Computed values

compound; space group; system; method; remark; result
PhSH adsorbed on amorphous SiO2 with 4.1 Si-CH3 per nm²; -; molecular adsorption, coverage 0.69 nm⁻²; r2SCAN+rVV10; one small patch, and a learned potential made the glass; "net Bader charge on the adsorbate 0.03 e; vacuum level shift on adsorption 0.14 eV"
splitting of a free POBr3 molecule into neutral PBr3 and O fragments; -; -; ωB97M-V//ωB97X-D3(BJ); not checked against measurements; bond dissociation energy at 0 K 5.03 eV
amorphous oxide of Ga and Zn in the atomic ratio 5:1; -; "O atom (bonded to 2 Ga and 1 Zn; 3.50 Å from the defect) at an O vacancy (charge 0; the missing O was bonded to 2 Ga and 1 Zn; nearest metals Ga at 1.6 Å, Ga at 1.8 Å, Zn at 2.5 Å, Ga at 3.0 Å and Ga at 3.3 Å)"; r2SCAN; "not checked against measurements; a learned potential made the glass; with the core hole its sign may differ"; "initial-state O 1s binding-energy shift (relative to its element's mean in the defect-free film) -0.29 eV; initial-state O 1s binding-energy shift (relative to the same atom without the defect) 0.01 eV"
OH-terminated amorphous Al2O3 (7.2 OH nm⁻²); -; "reaction [C2H5O]* + Mo(NtBu)2(NMe2)2 → NMe2* + [C2H5O]Mo(NtBu)2(NMe2) (Mo(NtBu)2(NMe2)2 = bis(tert-butylimido)bis(dimethylamido)molybdenum) at a full inhibitor layer of ethanol (bound by EtOH + OH* → C2H5O* + H2O; 5.4 per nm²), less one molecule per cell,, simulation cell cross-section 1.11 nm²"; optB88-vdW//r2SCAN+rVV10; "not checked against measurements; from a constrained structure, not a true saddle; one patch of a glass that a learned potential made; the constraint may raise the top; the slab has a lower form"; transition-state energy (relative to the separated reactants) 0.48 eV
HfO2 doped with 6.25% W (cation-site basis) in the polar orthorhombic Pca2_1 phase, with 3.12% cation vacancies (cation-site basis) as charge compensation; -; no applied stress, one quasirandom Hf29W2O64 supercell, single-domain homogeneous reversal, Pbcm-mediated, O crossing from one side of the cation planes to the other; r2SCAN+rVV10; "this method missed its lab check; real films switch at far lower fields"; "intrinsic coercive field from the path's steepest slope (forward) 19.1 MV/cm; intrinsic coercive field from the path's steepest slope (backward) 22.2 MV/cm"
TiSi2; Fddd; N trapped at a vacancy of Ti, N next to 2 Si; r2SCAN+rVV10 on rescaled r2SCAN geometries; not checked against measurements; "binding energy of interstitial N to the vacancy (positive if they attract, without zero-point energy) 0.70 eV; binding energy of interstitial N to the vacancy (positive if they attract, with zero-point energy from r2SCAN) 0.71 eV"
aqueous cleavage of the Ge-S bond of Ge(OH)3-SGeH3 (a cluster model of sulfur-passivated germanium) by HF with H3O⁺; -; 3 more waters included explicitly, 1 mol dm⁻³ etchant with its components already associated, proceeds associatively; ωB97M-V/C-PCM//B3LYP-D4; "this method missed its lab check; in ωB97M-V/SMD it lies below a neighboring minimum, so is no barrier from that side"; "Gibbs energy of the first transition state relative to the separated reactants (Ge-F forms and H transfer, 25 °C) 46.1 kJ/mol; Gibbs energy of the third transition state relative to the separated reactants (Ge-S breaks, 25 °C) 40.6 kJ/mol"
surface reaction Mo(NH)(OH)(ads) → Mo(OH)(ads) + NH(ads) on Mo/N-terminated β-Mo2N(001); -; -; r2SCAN+rVV10//rev-vdW-DF2; the same calculation in rev-vdW-DF2 missed its lab check; activation barrier from the adsorbed reactant 1.54 eV
AlEt3 adsorbed on bare anatase TiO2(101); -; coverage 0.86 per nm², intact; HSE06-D3//r2SCAN+rVV10; "not checked against measurements; counts from the monomer, though the vapour can be largely dimers; at best metastable, as a reacted form is lower in r2SCAN+rVV10"; adsorption energy (negative if bound) -2.17 eV
gaseous AsBr2; -; name: arsenic dibromide; binary-encounter-Bethe (BEB) theory on Hartree-Fock orbitals with an ωB97M-V threshold; not checked against measurements; "total electron-impact ionization cross section at 10 eV 0.199 Å²; total electron-impact ionization cross section at 12 eV 0.729 Å²; total electron-impact ionization cross section at 15 eV 2.68 Å²; total electron-impact ionization cross section at 20 eV 5.75 Å²; total electron-impact ionization cross section at 30 eV 9.27 Å²; total electron-impact ionization cross section at 50 eV 11.5 Å²"
O-site N dopant in amorphous InGaZnO (In/Ga/Zn = 1/1/2); -; at the oxygen site bound to zinc at 1.92 and 1.95 Å and to indium at 2.11 Å before defect formation; HSE06; "a learned potential made the glass; not checked against measurements, and a related check on crystals missed; one site in one model"; "reaction energy of filling the O vacancy (negative if favourable) (from ½N2, charge 0 when empty and -1 when filled, Fermi level at the conduction band minimum) 0.83 eV; reaction energy of filling the O vacancy (negative if favourable) (from ½N2, charge +2 when empty and -1 when filled, Fermi level at the conduction band minimum) 0.55 eV"
wurtzite AlN; P63mc; P incorporated on the Al sublattice, charge +1, spin 1/2, about Cs symmetry, nucleus: Al with 4 N at 1.87 to 1.95 Å, 3.13 Å from the atom with the most spin, mean of 2 alike; PBEsol on HSE06 geometries; "this charge is never the stable one; the isotropic part lacks core polarization"; "isotropic ²⁷Al hyperfine coupling a 19.1 MHz; axial ²⁷Al hyperfine coupling b (A∥ = a + 2b) 1.31 MHz"